Simulation summary

Compound & System & Theory & Remark & Sublimation entropy at 298 K and 1 bar [J/(mol K)] \\
\hline
solid Fe(C5F5)(C5H5) (C5F5 has SMILES Fc1c(F)c(F)[c-](F)c1F) & molecular crystal, space group P21/m, 2 formula units per primitive cell & rev-vdW-DF2 & this method missed its lab check on differences between like compounds; probably too high, as the crystal has no thermal expansion or disorder & 179 \\
solid Fe2(C2H4OSe2)(CO)6 (C2H4OSe2 has SMILES [Se-]COC[Se-]) & molecular crystal, space group P21, 2 formula units per primitive cell, an ordered model of a disordered crystal & rev-vdW-DF2 & this method missed its lab check on differences between like compounds; probably too high, as the crystal has no thermal expansion or disorder & 233 \\